DFT results

## 1T-PtS2
GFN1-xTB (tight binding) results
remark: doubtful: it relaxed to a cell whose proportions differ from the given one's by over 8%
min. optical phonon freq. at Γ (imag. as negative): -248.5 cm-1

## cubic TiMoHf2 (Fm-3m)
PET-OMat-S (machine-learned potential) results
min. optical phonon freq. at Γ (imag. as negative): -54.24 cm-1

## SnGeO4 (Cmmm), +3.6% shear strain between [001] and [010]
rigid-ion Morse (force field) results
min. optical phonon freq. at Γ (imag. as negative): 158.1 cm-1

## rhombohedral FeCO3 (R-3c), at a pressure of 5 GPa
MACE-MPA-0 (machine-learned potential) results
min. optical phonon freq. at Γ (imag. as negative): 144.2 cm-1

## trigonal NbMo2 (P-3m1), under biaxial strain of +2.4% in the (0001) plane
PBEsol results
min. optical phonon freq. at Γ (imag. as negative): 186.2 cm-1

## ZrS2, two-dimensional (2D) nanosheet, -1.5% equibiaxial in-plane strain
r2SCAN results
min. optical phonon freq. at Γ (imag. as negative): 162.2 cm-1

## trigonal ordered ZrSe0.5Te1.5 (P3m1)
PBE+D3(BJ) results
min. optical phonon freq. at Γ (imag. as negative): 18.68 cm-1

## hexagonal Cs4SnPI3 (P-6m2)
SevenNet-l3i5+D3(BJ) (machine-learned potential) results
min. optical phonon freq. at Γ (imag. as negative): -38.71 cm-1

## fluorite-type SrCl2 (Fm-3m), under biaxial strain of -2% in the (001) plane
PBE results
min. optical phonon freq. at Γ (imag. as negative): 135.9 cm-1
relative permittivity ε_r (electronic contribution, averaged over directions): 2.921
direction-averaged n(0): 1.709
birefringence (n_e − n_o): 0.006
experiment: unstrained SrCl2 (Fm-3m): refractive index = 1.65 (at 589 nm); unstrained SrCl2 (fluorite, Fm-3m): electronic permittivity = 2.72 (low temperature)

## hexagonal ordered Ta0.5Nb0.5P (P-6m2), at a pressure of 8 GPa
PBE results
min. optical phonon freq. at Γ (imag. as negative): 191.7 cm-1

## Al4TeSe2S (P3m1), +0.75% biaxial strain in the (0001) plane
PBE+D3(BJ) results
min. optical phonon freq. at Γ (imag. as negative): 23.18 cm-1
relative permittivity ε_r (electronic contribution, averaged over directions): 7.111
direction-averaged n(0): 2.667

## Ruddlesden-Popper Sr2TiO4 (I4/mmm), at a pressure of 5 GPa
PET-OMAD-S (machine-learned potential) results
min. optical phonon freq. at Γ (imag. as negative): 125.0 cm-1

## monoclinic NaOH (P21/m), -1.5% uniaxial strain along [010]
PET-OMAD-S (machine-learned potential) results
min. optical phonon freq. at Γ (imag. as negative): -328.6 cm-1

## rhombohedral ordered AlP0.5As0.5 (R3m), under biaxial strain of -1% in the (0001) plane
PBEsol results
min. optical phonon freq. at Γ (imag. as negative): 84.07 cm-1
relative permittivity ε_r (electronic contribution, averaged over directions): 8.868

## monoclinic HfSnS4 (P2/m)
PBE+D3(BJ) results
min. optical phonon freq. at Γ (imag. as negative): 45.09 cm-1

## trigonal Ba3ZrPb2O9 (P-3m1)
r2SCAN results
min. optical phonon freq. at Γ (imag. as negative): -32.06 cm-1